DFT results

crystal; space group; functional; result
Ga2La5Te; I4/mcm, No. 140; r2SCAN; "nearest-neighbour bond length d(La–Ga) 3.07 Å; nearest-neighbour bond length d(La–Te) 3.34 Å"
BiPb2RbCl8; P2/m, No. 10; r²SCAN+rVV10; "nearest-neighbour bond length d(Bi–Cl) 2.71 Å; nearest-neighbour bond length d(Pb–Cl) 2.81 Å; nearest-neighbour bond length d(Rb–Cl) 3.14 Å"
AgPtZr; I4mm, No. 107; r2SCAN; "nearest-neighbour bond length d(Zr–Pt) 2.80 Å; nearest-neighbour bond length d(Zr–Ag) 2.81 Å"
NiCo5; Cmmm, No. 65; r2SCAN; "shortest Co–Co distance 2.47 Å; nearest-neighbour bond length d(Co–Ni) 2.47 Å"
AuPd9Ca3B2; P-3m1, No. 164; r2SCAN; "nearest-neighbour bond length d(Pd–B) 2.03 Å; nearest-neighbour bond length d(Pd–Au) 2.69 Å; nearest-neighbour bond length d(Ca–Pd) 2.88 Å"
La2InTe; Cmcm; r²SCAN+rVV10; "shortest In–In distance 3.02 Å; nearest-neighbour bond length d(La–Te) 3.19 Å"
NaGeS2; P2/m, No. 10; r2SCAN; "nearest-neighbour bond length d(Ge–S) 2.15 Å; nearest-neighbour bond length d(Na–S) 2.81 Å"
C15H5BBr6F2N2; C2/c, No. 15; r²SCAN+rVV10; "nearest-neighbour bond length d(C–H) 1.08 Å; nearest-neighbour bond length d(C–N) 1.34 Å; nearest-neighbour bond length d(B–F) 1.38 Å; shortest C–C distance 1.39 Å; nearest-neighbour bond length d(C–Br) 1.85 Å"
PdNb6Ta; I4/mmm, No. 139; r2SCAN; "shortest Nb–Nb distance 2.79 Å; nearest-neighbour bond length d(Nb–Pd) 2.85 Å; nearest-neighbour bond length d(Ta–Nb) 2.85 Å"
VTiC; I-42d, No. 122; r2SCAN; "nearest-neighbour bond length d(V–C) 2.01 Å; nearest-neighbour bond length d(Ti–C) 2.09 Å"
Fr2NaLaBr6; Fm-3m; r²SCAN+rVV10; "nearest-neighbour bond length d(Na–Br) 2.85 Å; nearest-neighbour bond length d(La–Br) 2.90 Å; nearest-neighbour bond length d(Fr–Br) 4.07 Å"
NbRh; Amm2; r2SCAN; nearest-neighbour bond length d(Nb–Rh) 2.69 Å
Ga2Mo2Hf; P4/mbm, No. 127; r2SCAN; "shortest Ga–Ga distance 2.43 Å; nearest-neighbour bond length d(Mo–Ga) 2.60 Å; nearest-neighbour bond length d(Hf–Ga) 2.72 Å"
C7H16AgN3O4; P-1, No. 2; r²SCAN+rVV10; "nearest-neighbour bond length d(N–H) 1.02 Å; nearest-neighbour bond length d(C–H) 1.09 Å; nearest-neighbour bond length d(O–N) 1.25 Å; nearest-neighbour bond length d(C–O) 1.42 Å; nearest-neighbour bond length d(Ag–N) 2.12 Å"
Sc2MgAl; P4/mmm; r2SCAN; "nearest-neighbour bond length d(Sc–Al) 3.01 Å; nearest-neighbour bond length d(Sc–Mg) 3.01 Å"
Al2Ca3As4; Pnnm, No. 58; r2SCAN; "nearest-neighbour bond length d(Al–As) 2.45 Å; nearest-neighbour bond length d(Ca–As) 2.91 Å"
InBi3Se6; P2_1/m, No. 11; r²SCAN+rVV10; "nearest-neighbour bond length d(In–Se) 2.70 Å; nearest-neighbour bond length d(Bi–Se) 2.73 Å"
Zr2ON2; P1, No. 1; r2SCAN; "nearest-neighbour bond length d(Zr–N) 2.09 Å; nearest-neighbour bond length d(Zr–O) 2.14 Å"
Al3Au9Sr; C2/m, No. 12; r2SCAN; "nearest-neighbour bond length d(Au–Al) 2.56 Å; nearest-neighbour bond length d(Sr–Au) 3.20 Å"
kukharenkoite-(Ce) (Ba2CeC3O9F); -; r²SCAN+U; "nearest-neighbour bond length d(C–O) 1.27 Å; nearest-neighbour bond length d(Ce–F) 2.42 Å; nearest-neighbour bond length d(Ba–O) 2.67 Å; nearest-neighbour bond length d(Ba–F) 2.71 Å"
Ag2CeS3; Cmmm, No. 65; r2SCAN; "nearest-neighbour bond length d(Ag–S) 2.58 Å; nearest-neighbour bond length d(Ce–S) 2.75 Å"
Ta4Au; Fmmm; r2SCAN; "shortest Ta–Ta distance 2.83 Å; nearest-neighbour bond length d(Ta–Au) 2.85 Å"
CdMn2SnCl8; P2/m; r²SCAN+U+rVV10; "nearest-neighbour bond length d(Mn–Cl) 2.54 Å; nearest-neighbour bond length d(Cd–Cl) 2.61 Å; nearest-neighbour bond length d(Sn–Cl) 2.79 Å"
Cu6Se2S; C2/m, No. 12; r2SCAN; "nearest-neighbour bond length d(Cu–S) 2.21 Å; nearest-neighbour bond length d(Cu–Se) 2.33 Å"